DFT results

Rh5 Sr2 Zn5 [Pmmm], Ca_Sr (next to 12 Rh and 6 Zn), substitution level 1/4 by SevenNet-l3i5 (machine-learned potential) -> substitutional energy -0.06 eV
As2 B1 Ga2 Sb1 [Imm2], (100) slab, 3.9 Å thick by HSE06 -> computed direct band gap 2.210 eV
Nb2CSe2 [P-3m1], sheet, 1 layer by PBEsol+DMFT -> long-time d-shell moment in the paramagnet (maximum over sites) 0.000 μB, largest instantaneous d-electron local moment 1.672 μB, quasiparticle mass enhancement 1/Z 1.055
Ga1 Mg1 Pd1 Rh1 [F4̄3m], Ga_Pd⁰, cell size N_atoms = 32 by LDA -> density of electronic states g(E) within roughly 0.4 eV on either side of the Fermi level 0.432 states/eV per atom
GdVO3 [Pnma], (001) surface, 5.3 Å film by HSE06 (remark: not the ground state; doubtful: it includes the strain energy of another functional's geometry) -> E_surf 1.42 J/m²
Al1 Co1 F6 [R3̄], Hg_Al, substitution level 1/4 by PBEsol -> density of electronic states g(E) within roughly 0.4 eV on either side of the Fermi level 0.447 states/eV per atom, electron spin polarization in an energy window around EF -73.51 %, maximum local spin moment 3.147 μB
AgHS [Aem2], sheet, 2 layers by HSE06+D3 -> electron affinity χ 2.69 eV
Ru1 Sn2 [I4/mcm], Ca_Sn, substitution level 1/16 by r2SCAN-L (remark: doubtful: it includes the strain energy of another functional's geometry) -> substitutional energy -0.68 eV